Computed values

Compound  Symmetry  System  Functional  Remark  Result
CuPt-ordered In2PAs  #160  biaxial ε∥ = -2%, (0001) plane  GFN1-xTB (tight binding)  -  strain energy per atom 6.914 meV per atom; mean in-plane stress σ∥ (positive = tensile) -2.043 GPa
TaW3Se8  #25  biaxial ε∥ = +1.5%, (010) plane  PBE+D3(BJ)  -  strain energy per atom 6.190 meV per atom; mean in-plane stress σ∥ (positive = tensile) 3.229 GPa
rock-salt SiC  Fm-3m  +3% biaxial strain in the (001) plane  GFN1-xTB (tight binding)  -  strain energy per atom 22.77 meV per atom; mean in-plane stress σ∥ (positive = tensile) 12.18 GPa
SnGeSiS6  #9  biaxial ε∥ = -1%, (001) plane  PET-OMat-S (machine-learned potential)  -  strain energy per atom 0.620 meV per atom; mean in-plane stress σ∥ (positive = tensile) -0.400 GPa
Be5Fe2Al4  #12  biaxial ε∥ = -2.4%, (001) plane  DFT (PBE)  doubtful  strain energy per atom 13.39 meV per atom
Hf3Ti2N5  #166  +2% axial strain along [0001] at fixed cross-section  PET-OMat-S (machine-learned potential)  -  strain energy per atom 5.642 meV per atom; uniaxial stress (tension positive) 8.102 GPa
OsSb2  Pnnm  +2% uniaxial strain along [100], other dimensions held  DFT (PBEsol)  -  strain energy per atom 6.985 meV per atom; uniaxial stress (tension positive) 5.175 GPa
YRh3C  #221  uniaxial strain ∥ [111]: +3%  PET-OMAD-S (machine-learned potential)  -  strain energy per atom 7.690 meV per atom; uniaxial stress (tension positive) 5.914 GPa
CrPdOSe  #8  shear strain of +2.25% between the [010] and [100] directions  PET-OMat-S (machine-learned potential)  doubtful: it relaxed to a cell whose proportions differ from the given one's by over 8%  strain energy per atom 1.041 meV per atom; shearing stress 0.767 GPa
Ce2SnPbO6  #146  biaxial ε∥ = +1%, (0001) plane  DFT (PBEsol)  -  strain energy per atom 1.365 meV per atom; mean in-plane stress σ∥ (positive = tensile) 1.561 GPa
Ta4WTi2C7  Cm  -0.8% biaxial strain in the (001) plane  DFT (PBE)  -  strain energy per atom 2.840 meV per atom; mean in-plane stress σ∥ (positive = tensile) -5.147 GPa
CsVBr3  #194  biaxial ε∥ = -3%, (0001) plane  PET-OMat-S+D3(BJ) (machine-learned potential)  -  strain energy per atom 6.848 meV per atom; mean in-plane stress σ∥ (positive = tensile) -1.308 GPa
CuAlCl2Br2  #8  uniaxial strain ∥ [010]: +2%  PET-OMat-S+D3(BJ) (machine-learned potential)  -  strain energy per atom 1.854 meV per atom; uniaxial stress (tension positive) 1.243 GPa
LuNbS6  -  sheet, +1.5% uniaxial strain in its plane, at right angles to a shortest lattice vector  DFT (PBEsol)  -  strain energy per atom 1.221 meV per atom; uniaxial stress (tension positive) 1.327 N/m
WS2  #194  +2% axial strain along [11-20] at fixed cross-section  GFN1-xTB (tight binding)  -  strain energy per atom 4.117 meV per atom; uniaxial stress (tension positive) 3.764 GPa
SrPtSb  #187  biaxial ε∥ = +0.75%, (0001) plane  PET-OMat-S (machine-learned potential)  -  strain energy per atom 1.417 meV per atom; mean in-plane stress σ∥ (positive = tensile) 1.129 GPa
cubic SrSnO3  -  uniaxial strain ∥ [001]: -1%  PET-MAD-S 1.6+D3(BJ) (machine-learned potential)  -  strain energy per atom 1.287 meV per atom; uniaxial stress (tension positive) -3.152 GPa
SiGe3  #115  biaxial ε∥ = -3%, (001) plane  GFN1-xTB (tight binding)  -  strain energy per atom 15.83 meV per atom; mean in-plane stress σ∥ (positive = tensile) -3.604 GPa
Bi2O2Se  #139  biaxial ε∥ = +1.6%, (110) plane  SevenNet-0 (machine-learned potential)  -  strain energy per atom 4.211 meV per atom; mean in-plane stress σ∥ (positive = tensile) 2.164 GPa
Ruddlesden-Popper Sr2ZrO4  I4/mmm  -0.5% uniaxial strain along [110]  DFT (PBEsol)  -  strain energy per atom 0.207 meV per atom; uniaxial stress (tension positive) -0.775 GPa
SnSiO4  #31  biaxial ε∥ = +0.5%, (001) plane  PET-OMat-S (machine-learned potential)  -  strain energy per atom 0.554 meV per atom; mean in-plane stress σ∥ (positive = tensile) 1.729 GPa
CaCd2ZnO4  #6  shear strain of +2.4% between the [010] and [001] directions  PET-OMat-S (machine-learned potential)  -  strain energy per atom 0.582 meV per atom; shearing stress 0.488 GPa
cubic SrTiO3  #221  biaxial ε∥ = +1.6%, (001) plane  PET-OMat-S (machine-learned potential)  -  strain energy per atom 6.430 meV per atom; mean in-plane stress σ∥ (positive = tensile) 5.085 GPa
SnGeO4  #31  (001) biaxial strain, ε∥ = -2.4%, ε⊥ = 0  DFT (PBE)  doubtful  strain energy per atom 20.27 meV per atom